DFT results

At the TASK level, BaGaAlS4 [P4/nbm] shows a computed excess of the least direct gap over the band gap in TASK of 0.37 eV. At the TASK level, Y(SeH)2Br [P2_1/m] shows a computed excess of the least direct gap over the band gap in TASK of 0.00 eV. According to TASK, ordered Cd0.2Zn0.8S [P3m1] has a computed excess of the least direct gap over the band gap in TASK of 0.00 eV. According to TASK, KReO4 [I41/a] has a computed excess of the least direct gap over the band gap in TASK of 0.00 eV.